Formula & Symmetry & Method & Remark & Enthalpy of formation [eV/atom] \\
\hline
Zn$_2$LiNi$_2$Ca & P$\bar{3}$m1 & MACE-MPA-0 (machine-learned potential) & - & -0.17 \\
RbK2ReO4 & I-4 & DFT (LDA) & doubtful: it includes the strain energy of another functional's geometry & -1.89 \\
AgBC$_4$PN$_3$ & R3m & DFT (r2SCAN) & - & 0.40 \\
ZnPd$_8$ & I4/mmm & optPBE-vdW & - & -0.16 \\
Ga2AlSb3 & Pmm2 & r²SCAN+rVV10 & doubtful: it includes the strain energy of another functional's geometry & -0.21 \\
CuLi$_2$SbS$_4$ & I$\bar{4}$ & DFT (r2SCAN) & - & -0.78 \\
BiCa$_2$K$_2$As & P4mm & DFT (LDA) & - & -0.83 \\
Zn$_2$AuPtSr$_2$Si$_4$ & C222 & OFR2 & - & -0.55 \\
IrAgSrGe$_2$ & I$\bar{4}$m2 & hybrid DFT (HSE06) & - & -0.37 \\
Ni$_4$FeGe$_3$ & P4/mmm & hybrid DFT (HSE06) & doubtful & -0.12 \\
Sc$_4$Ba$_3$O$_9$ & R$\bar{3}$ & DFT-PBEsol & - & -3.33 \\
NiSrP & P$\bar{6}$m2 & RPA@r²SCAN & - & -0.89 \\